Calculated properties

## interstitial O atom in a symmetric Mo(110)/amorphous Al₂O₃/Mo(110) structure, 1.3 angstrom from the electrode's outer atomic plane at interface no. 2, 8.9×10¹³ per square centimetre
LAK results
remark: one site in one model; unstable Bader basins
number of electrons donated to the metal gate by the defect, Bader partitioning: -0.97
Bader charge of the O atom: -1.31 e

## interstitial nitrogen in an m-HfO₂(010) stack contacted on both sides by Pt(111) electrodes, 1.2 angstrom from the electrode's outer atomic plane at interface no. 1, 9.4×10¹³ per square centimetre
HSE06 results
remark: one site in one model; run without spin
number of electrons donated to the metal gate by the defect, Bader partitioning: -0.88
Bader charge of the N atom: -1.03 e

## F on O's site in a stack of monoclinic HfO2(001) between Ti3AlC(001) electrodes, 2.7 Å from the electrode's outer plane at interface 1, at a site bonded to 2 Hf + 1 Ti, 7.5×10¹³ per cm²
HSE06 results
remark: one site in one model; the defect moves or rebonds away from this site; run without spin
number of electrons donated to the metal gate by the defect, Bader partitioning: 0.13
Bader charge of the F atom: -0.86 e

## interstitial O in a stack of orthorhombic Hf0.5Zr0.5O2 between TiN(111) electrodes with 5.6 more O per nm², 1.2 angstrom from the electrode's outer atomic plane at interface no. 1, 6.3×10¹³ per square centimetre
PBEsol results
remark: one site in one model; the defect moves or rebonds away from this site
number of electrons donated to the metal gate by the defect, Bader partitioning: -0.01
Bader charge of the O atom: -1.32 e

## N on O's site in a stack of amorphous HfO2 and amorphous SiO2 between TiN(001) electrodes with 1.7 more O per nm², site 2.1 Å from the electrode's outer plane (interface 2, amorphous SiO₂), 1 Si + 1 Ti neighbours, 8.6×10¹³ /cm²
LAK results
remark: one site in one model
number of electrons donated to the metal gate by the defect, Bader partitioning: -0.22
Bader charge of the N atom: -1.73 e

## C-for-O substitution in a monoclinic HfO₂(010) stack with TiN(001) electrodes on both sides, 2.2 Å from the outermost atomic plane of the electrode at interface 1, coordinated by 3 Hf and 1 Ti, 9.4×10¹³ cm⁻²
PBEsol results
remark: one site in one model; includes another atom's leaving its site
number of electrons donated to the metal gate by the defect, Bader partitioning: -0.69
Bader charge of the C atom: -1.68 e

## Si on Hf's site in a stack of amorphous HfO2 between W(110) electrodes with 6.2 more O per nm², 3.2 Å from the electrode's outer plane at interface 1, in the amorphous HfO2, at a site bonded to 7 O, 8.8×10¹³ per cm²
r2SCAN results
remark: one site in one model
number of electrons donated to the metal gate by the defect, Bader partitioning: 0.15
shortest bond length of the Si atom, to O: 1.72 Å
Bader charge of the Si atom: 3.31 e

## interstitial H in a stack of amorphous Al₂O₃ sandwiched between TiN(001) electrodes, 1.1 angstrom from the electrode's outer atomic plane at interface no. 1, 8.6×10¹³ per square centimetre
r2SCAN results
remark: one site in one model
number of electrons donated to the metal gate by the defect, Bader partitioning: 0.33
shortest bond length of the H atom, to N: 1.02 Å
Bader charge of the H atom: 0.36 e

## interstitial oxygen in a monoclinic ZrO₂(010) stack between TiN(001) electrodes, 2.1 angstrom from the electrode's outer atomic plane at interface no. 2, 9.2×10¹³ per square centimetre
r2SCAN results
remark: one site in one model; the defect moves or rebonds away from this site
number of electrons donated to the metal gate by the defect, Bader partitioning: -0.62
shortest bond length of the O atom, to Ti: 2.14 Å
Bader charge of the O atom: -1.37 e